crystal; space group; system; theory; result
Ti2MnPt2PdAl2; P-4m2; neutral platinum vacancy defect (VPt) (next to 4 Al, 4 Mn and 4 Ti), 32-atom cell; rev-vdW-DF2; density of electronic states g(E) within roughly 0.4 eV on either side of the Fermi level 0.553 states/eV per atom
LaAuO; R-3m; (11-20)-oriented surface, 6.1 Å film; r²SCAN; ionisation energy 3.6 eV